crystal  system  theory  remark  l = 0 component of the spin population in the atom's PAW augmentation sphere [electrons]  atomic p spin population (PAW sphere) [electrons]
InGaZnO4 quenched into the amorphous state at 3 K ps⁻¹  O atom (neighbours Zn at 1.90 Å (which has 3 O), In at 2.19 Å (5 O), Zn at 2.22 Å (5 O), In at 2.25 Å (6 O); 3.28 Å from the defect) at an O vacancy (charge +1; the missing O was bonded to 2 In, 1 Ga and 1 Zn; nearest metals Zn at 1.8 Å, In at 2.0 Å, Ga at 2.1 Å, In at 3.1 Å and Ga at 3.6 Å)  LAK on r²SCAN geometries  a learned potential made the glass; it may ionize in a larger cell; this form is never the stable one in HSE06  0.004  0.041